{"formula": "K3Ca2BiO6", "sg": "C2/m", "xc": "r²SCAN", "density [g/cm³]": 4.42, "energy above competing phases [meV/atom]": -47, "cohesive energy [eV/atom]": 4.25}
{"formula": "ScCrBr6", "sg": "P-31c", "xc": "r2SCAN+U+rVV10", "remark": "without scattering by spins", "lattice thermal conductivity along a at 300 K by the Boltzmann equation in r2SCAN+U [W/(m K)]": 2.85, "lattice thermal conductivity along b at 300 K by the Boltzmann equation in r2SCAN+U [W/(m K)]": 2.85, "lattice thermal conductivity along c at 300 K by the Boltzmann equation in r2SCAN+U [W/(m K)]": 0.63, "mean lattice thermal conductivity with one isotope of each element at 300 K by the Boltzmann equation in r2SCAN+U [W/(m K)]": 2.12, "lattice thermal conductivity in r2SCAN+U with dispersion forces at 300 K in the best direction [W/(m K)]": 2.85}
{"formula": "InAlO3", "sg": "P63/mmc", "xc": "HSEsol", "volume [Å³ per atom]": 11}
{"formula": "Al2SiSe", "sg": "I-42d", "xc": "phonons at Γ and the response to a field (r2SCAN)", "static permittivity, as AMSET was given it": 11.7, "polar phonon's effective energy [meV]": 40}
{"formula": "Ge3WO6", "sg": "C2/c", "xc": "r2SCAN+rVV10", "bulk modulus [GPa]": 28}
{"formula": "In2AlAs3", "sg": "I-4m2", "case": "(001) surface plane", "xc": "r²SCAN", "surface energy [J/m²]": 0.8}
{"formula": "Al2TeS2", "sg": "I41md", "xc": "r2SCAN, of the electrons alone, at long wavelengths", "birefringence": 0.051, "refractive index": 2.281}
{"formula": "Ba2NiTeO6", "sg": "R-3m", "xc": "r²SCAN", "net moment [μB per atom]": 0.0}
{"formula": "Ti2O(PO4)2", "sg": "C2/m", "xc": "DD-r2SCANH", "excess of the least direct gap over the band gap by DD-r2SCANH [eV]": 0.12}
{"formula": "Y5N4", "sg": "P-3m1", "xc": "r²SCAN", "shear modulus [GPa]": 65, "Young's modulus [GPa]": 166}
{"formula": "ordered Ge0.125Si0.875", "sg": "P-43m", "xc": "r2SCAN, quasi-harmonic to first order", "mean linear thermal expansion at 300 K by r2SCAN [10⁻⁶/K]": 3.4, "mean linear thermal expansion from 300 to 1000 K by r2SCAN [10⁻⁶/K]": 4.4, "mean Grüneisen parameter at 300 K by r2SCAN": 0.57, "thermal pressure coefficient at 300 K by r2SCAN [MPa/K]": 0.93}
{"formula": "Ba3TaNb4O15", "sg": "P4/mbm", "xc": "r²SCAN", "energy of formation [eV per atom]": -3.2}
{"formula": "Sc6Fe2Al", "sg": "Immm", "xc": "r²SCAN", "net moment [μB per atom]": 0.2}
{"formula": "rock-salt SrO", "sg": "Fm-3m", "case": "(100) surface", "xc": "r2SCAN+rVV10", "surface energy [J/m²]": 0.8}
{"formula": "BaZn2O3", "sg": "Pna21", "case": "temperature: 300", "xc": "r²SCAN", "lattice thermal conductivity along c at 300 K by the Boltzmann equation in r2SCAN [W/(m K)]": 2.55}
{"formula": "HfMnGe", "sg": "P-62m", "case": "(11-21) surface plane", "xc": "r²SCAN", "surface energy [J/m²]": 1.8}
{"formula": "Sc2SnTe4", "sg": "R-3m", "xc": "vdW-DF3-opt2", "theoretical band gap [eV]": 0.3}
{"formula": "GaAl2P3", "sg": "Cc", "xc": "r²SCAN", "bulk modulus [GPa]": 89}
{"formula": "TaNbCu2Al2", "sg": "Amm2", "case": "(001) surface", "xc": "r²SCAN", "surface energy [J/m²]": 2.4}
{"formula": "Sm6MgGe2S14", "sg": "P3", "xc": "HSE06 with spin-orbit coupling where it matters, at 300 K", "remark": "without spin-orbit coupling", "density-of-states mass of the electrons in HSE06 [mₑ]": 1.26}
{"formula": "CuMg7O8", "sg": "P4/mmm", "xc": "r2SCAN+U", "bulk modulus [GPa]": 169}
{"formula": "LaPt8As2", "sg": "C2/m", "xc": "r²SCAN", "resistivity at 300 K [μΩ cm]": 39}
{"formula": "Ti3ZnO", "sg": "Pm-3m", "xc": "PBEsol", "volume [Å³ per atom]": 13}
{"formula": "SnGe3Te4", "sg": "R3m", "case": "(11-20) surface", "xc": "r2SCAN+rVV10", "surface energy [J/m²]": 0.4}
{"formula": "BaHo2NiO5", "sg": "Immm", "xc": "r2SCAN+U, with HSE06's ε∞", "static permittivity": 21}
{"formula": "BeZnSi2As4", "sg": "I-4", "xc": "strained cells' levels (r2SCAN, without spin-orbit coupling)", "electrons' deformation potential [eV]": 2.3}
{"formula": "Sc2SbTe", "sg": "P4/mmm", "xc": "r2SCAN+rVV10", "density [g/cm³]": 5.61, "energy above competing phases [meV/atom]": 40, "cohesive energy [eV/atom]": 4.68, "states at Fermi level [per eV per atom]": 0.47}
{"formula": "Sr3Ga3NbSi2O14", "sg": "P321", "case": "temperature: 300, mass of: Sr, mass: 23.0", "xc": "Boltzmann equation in the hybrid HSE06, with Sr's mass set to 23", "share of the lattice thermal conductivity that is tunnelling between modes at 300 K by the Boltzmann equation in HSE06, with one element's mass changed [%]": 30.71, "share of the heat-carrying phonons' scattering that is by four-phonon collisions at 300 K by the Boltzmann equation in HSE06, with one element's mass changed [%]": 17.3, "free path beyond which half of the heat is carried at 300 K by the Boltzmann equation in HSE06, with one element's mass changed [nm]": 7.8, "lattice thermal conductivity along a at 300 K by the Boltzmann equation in HSE06, with one element's mass changed [W/(m K)]": 1.83, "lattice thermal conductivity along b at 300 K by the Boltzmann equation in HSE06, with one element's mass changed [W/(m K)]": 1.83, "lattice thermal conductivity along c at 300 K by the Boltzmann equation in HSE06, with one element's mass changed [W/(m K)]": 2.40}
{"formula": "Sc5Nb2C7", "sg": "Cmmm", "xc": "PBEsol", "remark": "the magnetic order is undecided", "largest atomic moment [μB]": 0.07, "magnetisation [T]": 0.09, "size of the spin polarisation at Fermi level [%]": 31}
{"formula": "rhombohedral Al4C3", "sg": "R-3m", "case": "gap: HSE06, wavelength: 248, period: 100, width: 30, height: 300", "xc": "r2SCAN with the gap of HSE06, with independent particles", "film's refractive index n at 248 nm": 3.81, "film's extinction coefficient k at 248 nm": 0.71}
{"formula": "Ba3SeO6", "sg": "R-3", "xc": "r²SCAN", "volume [Å³ per atom]": 16}
{"formula": "double perovskite La2MnTiO6", "xc": "r2SCAN+U", "net moment [μB per atom]": 0.0}